DFT results

formula & case & functional & remark & result \\
\hline
CH3CNCH3 adsorbed on Al-terminated RuAl(100) & - & RPBE//rev-vdW-DF2 & the same calculation in rev-vdW-DF2 missed its lab check & formation energy referenced to gas-phase CH4, NH3 and H2 3.24 eV \\
interstitial oxygen in amorphous InGaZnO4 quenched at 3 K/ps & site hosting a peroxo group at defect charge 0, one O neighboring Zn at 2.05 Å and In at 2.24 and 2.26 Å, its partner In at 2.13 and 2.17 Å, Fermi level at the bottom of the conduction band, with respect to 1/2 O2 & r2SCAN meta-GGA & a learned potential made the glass; not checked against measurements, and a related check on crystals missed; a single hole may be bound too weakly; one site in one model; includes a lasting rearrangement of the glass & defect formation energy, q = -1 0.35 eV \\
Ti(CH3CH(CH3)O)3N adsorbed on N/Ti-terminated TiN(100) & - & r2SCAN+rVV10//rev-vdW-DF2 & the same calculation in rev-vdW-DF2 missed its lab check & ΔE_form, energy zero set by solid Ti and CH4, H2O, NH3 and H2 gases 0.23 eV \\
a-In-Ga-Zn-O (In:Ga:Zn = 2:1:2) containing an F_i defect & fluoride site in the -1 state, F bound to 2 In (2.13, 2.32 Å), EF at the CB edge, ref. ½F2 & DD-PBE0 & a learned potential made the glass; not checked against measurements; one site in one model & defect formation energy, q = -1 -3.37 eV \\